{"compound": "Au6GeBi2", "space_group": "P-3", "system": "Mn substituting for Bi, 1 in 6", "method": "GGA-PBEsol", "density of states within about 0.4 eV of the Fermi level [states/eV per atom]": 0.359, "spin polarisation near the Fermi level [%]": -3.68, "net spin moment of the cell [μB]": 4.365, "largest spin moment on one atom [μB]": 4.186}
{"compound": "Hf5Pt3", "space_group": "P63/mcm", "system": "neutral Hf-on-Pt antisite, 32-atom cell", "method": "r²SCAN", "density of states within about 0.4 eV of the Fermi level [states/eV per atom]": 0.784}
{"compound": "BaPtIn2(110) surface", "space_group": "Cmcm", "system": "t_film = 8.4 Å", "method": "MVS", "work function [eV]": 3.53}
{"compound": "La2Rh4AgAs3", "space_group": "C222", "method": "r²SCAN", "lattice constant a [Å]": 5.952, "lattice constant b [Å]": 5.954, "lattice constant c [Å]": 10.61}
{"compound": "InAlP2", "space_group": "Cm", "system": "neutral F interstitial, 36-atom cell, from the pure elements", "method": "r2SCAN+D3(BJ)", "remark": "doubtful: it includes the strain energy of another functional's geometry", "defect formation energy [eV]": -2.21}
{"compound": "stannite CZTSe", "system": "oxygen at the selenium position, substituted fraction x = 1/16", "method": "vdW-DF-cx", "remark": "doubtful: it includes the strain energy of another functional's geometry", "substitution energy [eV]": -0.80}
{"compound": "YCu3P2", "space_group": "P-3m1", "system": "(11-20) surface, 3.9 Å film", "method": "r²SCAN", "mean distance to the nearest neighbour [Å]": 2.435, "distance between the film's outermost nuclei [Å]": 2.594, "shortest distance between two atoms [Å]": 2.342}
{"compound": "IrPt(001) surface", "space_group": "I4_1/amd", "system": "t_film = 7.8 Å", "method": "optPBE-vdW", "theoretical band gap [eV]": 0.00}